Simulation summary

According to MACE-MPA-0 (machine-learned potential), the Mn_Sc defect in CFe2PSc (Cmcm) (1 in 6) has a substitutional energy of 2.96 eV.
At the HSE06 hybrid DFT level, the Mn_Ni defect in IrNiV6 (Pm-3) (1 in 4) shows a substitutional energy of 1.09 eV.
At the MACE-MPA-0 (machine-learned potential) level, the Pd_Cu defect in Al7Ca3Cu2 (C2/m) (1 in 6) shows a substitutional energy of -1.22 eV.
According to r2SCAN meta-GGA, the K_Sc defect in wolframite-type NbO4Sc (1 in 8) has a substitutional energy of 10.21 eV.
At the HSE06 hybrid DFT level, Cu substituting for Al in PdAl (P213) (1 in 16) shows a substitutional energy of 1.84 eV.
At the MACE-MPA-0 (machine-learned potential) level, the Nb_Ti defect in BaSe4SrTi (P2_1/m) (1 in 4) shows a substitutional energy of 1.17 eV.
At the r2SCAN meta-GGA level, the H_O defect (site 3 of 4) in LaO6SrTi2 (Pmn2_1) (1 in 24) shows a substitutional energy of 5.46 eV.
At the DFT-LDA level, H substituting for F in BaSrAg2Te2F2 (P4mm) (1 in 8) (remark: doubtful: it includes the strain energy of another functional's geometry) shows a substitutional energy of 5.24 eV.
According to DFT (PBEsol), the Cd_Ag defect (site 1 of 3) in Ag4AlBa2Ga3 (C222) (1 in 12) has a substitutional energy of -0.16 eV.
According to HSE06 hybrid DFT, Nb substituting for V in tetragonal zircon BiVO4 (I41/amd) (1 in 6) (remark: doubtful: it includes the strain energy of another functional's geometry) has a substitutional energy of -0.40 eV.
At the DFT (PBEsol) level, the Te_Mg defect in γ-Mg2O4Si (1 in 8) shows a substitutional energy of 7.72 eV.
At the r2SCAN meta-GGA level, the O_N defect (site 4 of 4) in GaIn5N6 (R3) (1 in 12) shows a substitutional energy of -2.14 eV.
According to PET-MAD-S 1.6 (machine-learned potential), the Sn_Al defect (site 2 of 3) in Al3AsP2 (Cmc2_1) (1 in 36) has a substitutional energy of 1.19 eV.
At the rVV10 level, the O_N defect (next to 1 Li, 1 Nb and 4 Sc) in LiN4NbSc2 (Fmm2) (1 in 16) (remark: doubtful: it includes the strain energy of another functional's geometry) shows a substitutional energy of -2.94 eV.
At the PET-MAD-S 1.6 (machine-learned potential) level, As substituting for P (site 4 of 4) in RuSi4P4 (P1) (1 in 24) shows a substitutional energy of 0.52 eV.
At the HSE06 hybrid DFT level, Ti substituting for Zr (site 2 of 2) in LaZr4Se8 (R-3m) (1 in 16) (remark: doubtful: it includes the strain energy of another functional's geometry) shows a substitutional energy of 0.85 eV.
According to HSE06 hybrid DFT, the Hf_Zr defect (4-fold site) in C2GaZr4 (Cmcm) (1 in 24) has a substitutional energy of 0.12 eV.
According to TPSS, the Y_Sr defect in Ag4PdSr (F-43m) (1 in 4) (remark: doubtful: it includes the strain energy of another functional's geometry) has a substitutional energy of -0.77 eV.
According to r2SCAN meta-GGA, As substituting for Se (site 2 of 2) in a sheet of Mo2SSe2Te (1 in 12) has a substitutional energy of 1.76 eV.
According to mBEEF, the W_Ta defect in FeSiTa (Pnma) (1 in 8) (remark: doubtful: it includes the strain energy of another functional's geometry) has a substitutional energy of 0.80 eV.
At the DFT (PBEsol) level, the Se_As defect (site 2 of 2) in As2Ba2Ge (P2_1/c) (1 in 16) shows a substitutional energy of -0.74 eV.
At the HSE06+D3(BJ) level, the Cr_Mo defect (next to 6 S) in Mo3NbS7Se (Pm) (1 in 6) (remark: doubtful: it includes the strain energy of another functional's geometry) shows a substitutional energy of 1.05 eV.
According to r2SCAN meta-GGA, the Ru_Fe defect (13-fold site) in Al8Fe5 (I-43m) (1 in 10) has a substitutional energy of -1.18 eV.
According to r2SCAN meta-GGA, the Cl_F defect (next to 6 F and 3 La) in trigonal F3La (1 in 54) has a substitutional energy of 3.14 eV.